[r2SCAN with half a core hole] amorphous InGaZnO4 of low density (5.24 g/cm³), O atom (neighbours Ga at 1.87 Å (which has 4 O), Zn at 1.89 Å (3 O), Zn at 2.06 Å (4 O), Zn at 2.12 Å (4 O); 3.26 Å from the defect) at an O vacancy (charge +2; the missing O was bonded to 2 Ga and 2 Zn; nearest metals Zn at 1.8 Å, Zn at 2.5 Å, Ga at 2.5 Å, Ga at 2.6 Å and Zn at 3.5 Å), 1 eV broadening, energy scale calibrated to ZnO's measured peak (remark: not checked against measurements; a learned potential made the glass; includes a lasting rearrangement of the glass): O K-edge absorption cross section at the 1st of 4 peaks = 1.09 Mb, maximum cross-section σ_max of O K-edge absorption peak 2 of 4 = 1.05 Mb, O K-edge NEXAFS cross section at the 3rd of 4 maxima = 0.69 Mb, maximum cross-section of the 4th of 4 peaks in the O K-edge absorption spectrum = 0.55 Mb
[r2SCAN with half a core hole] a-In-Zn-O (cation ratio In:Zn = 5:1), O atom (neighbours In at 2.06 Å (which has 5 O), In at 2.16 Å (5 O), In at 2.32 Å (6 O); 2.36 Å from the defect) at an O vacancy (charge +2; the missing O was bonded to 4 In; nearest metals In at 2.1 Å, In at 2.2 Å, In at 2.4 Å, In at 2.8 Å and In at 3.6 Å), 1 eV smearing, energy calibration from the experimental ZnO peak position (remark: not checked against measurements; a learned potential made the glass): O K-edge absorption cross section at the 1st of 4 peaks = 0.92 Mb, maximum cross-section σ_max of O K-edge absorption peak 2 of 4 = 0.77 Mb, O K-edge NEXAFS cross section at the 3rd of 4 maxima = 0.54 Mb, maximum cross-section of the 4th of 4 peaks in the O K-edge absorption spectrum = 0.46 Mb
[r2SCAN with a full core hole] a-InGaZnO (In:Ga:Zn = 3:2:1), O atom (neighbours Ga at 1.83 Å (which has 4 O), Zn at 1.94 Å (4 O), In at 2.35 Å (6 O), In at 2.50 Å (6 O); 2.53 Å from the defect) at an O vacancy (charge +2; the missing O was bonded to 2 In and 1 Ga; nearest metals Ga at 2.3 Å, In at 2.5 Å, In at 2.6 Å, Zn at 2.9 Å and In at 3.1 Å), 1 eV smearing, energy calibration from the experimental ZnO peak position (remark: not checked against measurements; a learned potential made the glass): O K-edge absorption cross section at the 1st of 2 peaks = 1.14 Mb, maximum cross-section σ_max of O K-edge absorption peak 2 of 2 = 0.45 Mb
[r2SCAN with a full core hole] In2O3 in the amorphous phase, O atom (neighbours In at 2.07 Å (which has 5 O), In at 2.14 Å (5 O), In at 2.16 Å (6 O)), pristine structure from quench run 7, 1 eV line broadening, absolute energy scale set by the measured peak of ZnO (remark: not checked against measurements; a learned potential made the glass): O K-edge absorption cross section at the 1st of 3 peaks = 1.15 Mb, maximum cross-section σ_max of O K-edge absorption peak 2 of 3 = 0.76 Mb, O K-edge NEXAFS cross section at the 3rd of 3 maxima = 0.46 Mb